First-principles data

Ti2V11 (R-3m) by r²SCAN → principal EFG component V_zz at the Ti site -2.71 ×10²¹ V/m², Ti quadrupolar asymmetry parameter η_Q 0.00, abs(C_Q) for Ti 16.2 MHz, max. NQR freq. (Ti) 3.47 MHz
YIn2AlSe6 (C2/c) by r²SCAN+rVV10 → splitting of the top two valence bands 0.23 eV
YIrPdIn (F-43m) by r²SCAN → partial DOS of Y 4d states at E_F per eV and Y atom 0.44, partial DOS of Ir 5d states at E_F per eV and Ir atom 0.48, partial DOS of Pd 4d states at E_F per eV and Pd atom 0.25, partial DOS of In 5s states at E_F per eV and In atom 0.058, partial DOS of In 5p states at E_F per eV and In atom 0.41
FePt5Cu4 (P4/mmm) by r²SCAN → ΔE_f -0.21 eV per atom
ScFeC (Cmmm) by r²SCAN → mean Bader atomic volume of scandium 10.9 Å^3, mean Bader atomic volume of iron 14.7 Å^3, mean Bader atomic volume of carbon 12.8 Å^3
BaAg5Ga7 (Imm2) by r²SCAN → bulk resistivity times mean free path along the axis where the product is largest 24.7 ×10⁻¹⁶ Ω m²
VWRh2 (P4/mmm) by r²SCAN → V 3d orbital occupancy per atom 3.8, DOS-weighted average of E − E_F over occupied V 3d states -1.84 eV, W 5d orbital occupancy per atom 4.9, DOS-weighted average of E − E_F over occupied W 5d states -2.89 eV, Rh 4d orbital occupancy per atom 8.2, DOS-weighted average of E − E_F over occupied Rh 4d states -3.27 eV
AgCuAlF6 (C2/c) by r²SCAN+U → principal EFG component V_zz at the Ag site 3.41 ×10²¹ V/m², Ag quadrupolar asymmetry parameter η_Q 0.80, principal EFG component V_zz at the Cu site 29.5 ×10²¹ V/m², Cu quadrupolar asymmetry parameter η_Q 0.05, abs(C_Q) for Cu 157 MHz, max. NQR freq. (Cu) 78.4 MHz
Sr6AsP2I3 (C2/m) by r²SCAN+rVV10 → V/N 34.5 Å^3/atom
triclinic samarium borate by r²SCAN shifted to the HSE06 gap → RI (long-wavelength limit) 1.81, electronic part of the relative permittivity (ε_el) 3.28, refractive index at 589 nm 1.83, birefringence in the long-wavelength limit 0.103, double refraction for 589 nm light 0.108, Abbe's number 59
LiFeN (Pnma) by r²SCAN → formation energy relative to the convex hull 17 meV atom⁻¹, cohesive energy E_c 4.08 eV per atom, volumetric mass density 3.78 g/cc
MnScF7 (P21) by r²SCAN+U → maximum spin moment within an atomic sphere 2.41 Bohr magnetons, stabilization energy of the best altermagnetic state over the best competing magnetic state -0.2 meV per magnetic atom